When MgSnSbBi (R3m) is calculated with DFT-PBEsol, the stiffness matrix element C13 is 23.01 GPa, the stiffness matrix element C33 is 37.60 GPa, the stiffness matrix element C44 is 8.13 GPa, the ν_VRH is 0.389, the polycrystalline P-wave velocity is 2.796 km/s and the speed of sound (shear waves, polycrystal) is 1.190 km/s.

We ran DFT-HSE06 on Ta3Cu (P4/mmm) and found that its stiffness matrix element C13 is 144.4 GPa, its stiffness matrix element C33 is 250.0 GPa, its stiffness matrix element C44 is 63.84 GPa, its ν_VRH is 0.353, its polycrystalline P-wave velocity is 4.238 km/s and its speed of sound (shear waves, polycrystal) is 2.018 km/s.

We ran DFT-PBEsol on MgZn4Se5 (R3m) and found that its stiffness matrix element C13 is 37.25 GPa, its stiffness matrix element C33 is 109.2 GPa, its stiffness matrix element C44 is 19.80 GPa, its ν_VRH is 0.323, its polycrystalline P-wave velocity is 4.364 km/s and its speed of sound (shear waves, polycrystal) is 2.232 km/s.

When La2PTe (R-3m) is calculated with DFT-HSE06, the stiffness matrix element C13 is 50.55 GPa, the stiffness matrix element C33 is 103.6 GPa, the stiffness matrix element C44 is 54.64 GPa, the ν_VRH is 0.258, the polycrystalline P-wave velocity is 4.475 km/s and the speed of sound (shear waves, polycrystal) is 2.556 km/s.

We ran DFT-PBEsol on Ga3VO7 (R3m) and found that its stiffness matrix element C13 is 117.5 GPa, its stiffness matrix element C33 is 234.3 GPa, its stiffness matrix element C44 is 58.04 GPa, its ν_VRH is 0.336, its polycrystalline P-wave velocity is 6.713 km/s and its speed of sound (shear waves, polycrystal) is 3.333 km/s.

We ran DFT-PBEsol on CaLa2SnO6 (R3) and found that its stiffness matrix element C13 is 66.94 GPa, its stiffness matrix element C33 is 105.0 GPa, its stiffness matrix element C44 is 55.97 GPa, its ν_VRH is 0.287, its polycrystalline P-wave velocity is 5.364 km/s and its speed of sound (shear waves, polycrystal) is 2.933 km/s.

When ScPtAg (I4mm) is calculated with DFT-PBEsol, the stiffness matrix element C13 is 101.4 GPa, the stiffness matrix element C33 is 194.8 GPa, the stiffness matrix element C44 is 60.66 GPa, the Drude plasma energy ħω_p averaged over directions is 4.473 eV, the basal-plane Drude plasma energy ħω_p is 4.302 eV and the unscreened plasma frequency along c is 4.796 eV.

When CdB2TiO6 (R-3) is calculated with DFT-PBEsol, the stiffness matrix element C13 is 98.35 GPa, the stiffness matrix element C33 is 158.9 GPa, the stiffness matrix element C44 is 47.91 GPa, the ν_VRH is 0.308, the polycrystalline P-wave velocity is 7.197 km/s and the speed of sound (shear waves, polycrystal) is 3.788 km/s.

When CuAgZnTiS4 (I-4) is calculated with DFT-PBEsol, the stiffness matrix element C13 is 70.31 GPa, the stiffness matrix element C33 is 91.26 GPa, the stiffness matrix element C44 is 19.11 GPa, the ν_VRH is 0.405, the polycrystalline P-wave velocity is 4.835 km/s and the speed of sound (shear waves, polycrystal) is 1.928 km/s.

We ran DFT-PBEsol on Ta2WAl (P4/mmm) and found that its stiffness matrix element C13 is 153.3 GPa, its stiffness matrix element C33 is 309.8 GPa, its stiffness matrix element C44 is 112.0 GPa, its Drude plasma energy ħω_p averaged over directions is 3.818 eV, its basal-plane Drude plasma energy ħω_p is 4.138 eV and its unscreened plasma frequency along c is 3.078 eV.

When Ca4As2HI (R-3m) is calculated with PBEsol+D3, the stiffness matrix element C13 is 29.76 GPa, the stiffness matrix element C33 is 31.48 GPa, the stiffness matrix element C44 is 31.56 GPa, the ν_VRH is 0.274, the polycrystalline P-wave velocity is 4.026 km/s and the speed of sound (shear waves, polycrystal) is 2.245 km/s.

When SbGaSO6 (P312) is calculated with DFT-PBEsol, the stiffness matrix element C13 is 97.39 GPa, the stiffness matrix element C33 is 220.8 GPa, the stiffness matrix element C44 is 64.60 GPa, the ν_VRH is 0.355, the polycrystalline P-wave velocity is 6.624 km/s and the speed of sound (shear waves, polycrystal) is 3.136 km/s.